The (0001) surface of Ta2Nb5 [R-3m] (6.6 Å film) was studied in r2SCAN, where its E_vac − E_F equals 3.74 eV.
Substitutional germanium on the antimony site in Sr2Rh5Sb4 [Fmmm] (1 of 12 replaced) was studied in LDA (remark: doubtful: a reported test of magnetic order or of stability may not show what is said of it), where its near-Fermi-level density of states (DOS, window half-width ≈ 0.4 eV) equals 0.543 states/eV per atom.